| Formula | Space group | Functional | Remark | E<sub>f</sub> [eV/atom] | experiment |
|---|---|---|---|---|---|
| SrRh<sub>2</sub>Ga<sub>2</sub> | Fddd | DFT-PBEsol | - | -0.67 | - |
| Al<sub>5</sub>N<sub>4</sub>As | R-3m | PET-OMAD-S (machine-learned potential) | - | -0.96 | - |
| K<sub>2</sub>CP<sub>2</sub> | C2/m | DFT-PBEsol | - | -0.10 | - |
| InGeSb | Cm | hybrid DFT (HSE06) | doubtful: it includes the strain energy of another functional's geometry | 0.14 | - |
| Ni<sub>2</sub>PbGa<sub>2</sub> | P6<sub>3</sub>/mmc | hybrid DFT (HSE06) | - | -0.16 | - |
| Pt<sub>7</sub>In | Fm-3m | DFT (r2SCAN) | - | -0.22 | - |
| Cs2Sb2TeSe3 | P1 | hybrid DFT (HSE06) | - | -0.74 | - |
| TaSi<sub>3</sub>C<sub>4</sub> | Amm2 | RPA@r²SCAN | - | 0.02 | - |
| AuAgSi<sub>4</sub>P<sub>4</sub> | P2/c | DFT-PBEsol | - | 0.14 | - |
| Lu2TeS | P63/mmc | DFT-PBEsol | - | -1.63 | - |
| thortveitite-type YPS | - | MS2 | doubtful: it includes the strain energy of another functional's geometry | -3.41 | - |
| ZrRuFeSn | P-43m | MS0 | doubtful: it includes the strain energy of another functional's geometry | -0.53 | - |
| Ba<sub>7</sub>FeBi<sub>2</sub>O<sub>2</sub> | I4/mmm | DFT (r2SCAN) | doubtful | -1.30 | - |
| zinc-blende ZnPo | - | hybrid DFT (HSE06) | - | -0.39 | - |
| VW<sub>2</sub>Pd<sub>12</sub> | I4/m | mBEEF | doubtful: it includes the strain energy of another functional's geometry | -0.16 | - |
| CdSe | Fm-3m | DFT-PBEsol | doubtful: it includes the strain energy of another functional's geometry | -0.48 | CdSe (α, P63mc): formation enthalpy = -139 kJ/mol (298.15 K, from vapour pressure at 813-1013 K, Knudsen effusion) |
| TiNb<sub>6</sub>Ga | Amm2 | DFT (r2SCAN) | - | -0.11 | - |
| HfNbIr<sub>6</sub> | Fm-3m | MS1 | doubtful: it includes the strain energy of another functional's geometry | -0.74 | - |
| In<sub>4</sub>Al<sub>2</sub>NAs<sub>5</sub> | P3m1 | DFT (r2SCAN) | - | -0.36 | - |
| CdZn<sub>3</sub>S<sub>2</sub>Te<sub>2</sub> | R3m | SevenNet-0 (machine-learned potential) | - | -0.55 | - |
| V<sub>2</sub>RuNi<sub>3</sub> | P4/mmm | hybrid DFT (HSE06) | - | 0.05 | - |
| Nb<sub>10</sub>Ge<sub>7</sub> | P-31m | hybrid DFT (HSE06) | - | -0.59 | - |
| Sc<sub>3</sub>Ir<sub>2</sub>Hg<sub>3</sub> | P-62m | MS-B86bl | - | -0.62 | - |
| FeCu<sub>12</sub>In<sub>3</sub> | P4/mmm | DFT-PBEsol | - | 0.07 | - |